When a Zn atom (with a share of the trapped electrons; neighbours O at 1.98, 2.01 and 2.08 Å; nearest metal Ga at 2.50 Å; 1.42 Å from the defect) at an O vacancy holding one H (charge -1; as H on metal; the missing O was bonded to 2 Ga and 1 Zn; nearest metals Zn at 1.4 Å, Ga at 1.4 Å, Ga at 2.0 Å, Zn at 3.4 Å and Zn at 3.7 Å) in a-InGaZnO₄ cooled at a rate of 3 × 10¹² K/s is calculated with r2SCAN (remark: such values missed their lab check; a learned potential made the glass; it may ionize in a larger cell; metals trap two of the electrons, and in HSE06 such forms are almost never as stable as charge +1), the C_Q (e²qQ/h) of ⁶⁷Zn is -13.3 MHz and the ηQ is 0.22.

We ran LAK on r2SCAN geometries on a Zn atom (bonded to 5 O at 2.01 to 2.15 Å) in amorphous In-Zn mixed oxide with a molar In-to-Zn ratio of 1:3 (pristine, quenched model 1) (remark: such values missed their lab check; a learned potential made the glass) and found that its C_Q (e²qQ/h) of ⁶⁷Zn is 10.9 MHz.

When a Zn atom (bonded to 4 O; 3.77 Å from the defect) at an O vacancy holding one H (charge +1; as H on metal; the missing O was bonded to 4 Zn; nearest metals Zn at 2.0 Å, Zn at 2.0 Å, Zn at 2.0 Å, Zn at 3.0 Å and Zn at 3.4 Å) in amorphous mixed oxide of indium, gallium and zinc in the atomic proportions 1:1:4 is calculated with r2SCAN (remark: such values missed their lab check; a learned potential made the glass), the C_Q (e²qQ/h) of ⁶⁷Zn is 20.2 MHz and the ηQ is 0.73.

When a Zn atom (bonded to 4 O at 1.92 to 2.11 Å) in amorphous mixed oxide of indium, gallium and zinc in the atomic proportions 1:3:2 (pristine, quenched model 2) is calculated with HSE06 on r2SCAN geometries (remark: such values missed their lab check; a learned potential made the glass), the C_Q (e²qQ/h) of ⁶⁷Zn is 28.2 MHz.

When a Zn atom (bonded to 4 O; to 5 O without the defect; 2.62 Å from the defect) at an O vacancy (charge +2; the missing O was bonded to 1 In and 2 Ga; nearest metals Ga at 2.0 Å, In at 2.4 Å, Ga at 2.6 Å, Zn at 2.6 Å and In at 3.2 Å) in amorphous mixed oxide of indium, gallium and zinc in the atomic proportions 1:2:1 is calculated with r2SCAN (remark: such values missed their lab check; a learned potential made the glass; includes a lasting rearrangement of the glass), the C_Q (e²qQ/h) of ⁶⁷Zn is -16.6 MHz and the ηQ is 0.14.

When a Zn atom (bonded to 4 O at 1.90 to 2.03 Å) (the lower in coupling of 2 such) in amorphous mixed oxide of indium, gallium and zinc in the atomic proportions 1:1:2 (pristine, quenched model 1) is calculated with LAK on r2SCAN geometries (remark: such values missed their lab check; a learned potential made the glass; the sign means little, as η is near 1), the C_Q (e²qQ/h) of ⁶⁷Zn is 14.2 MHz.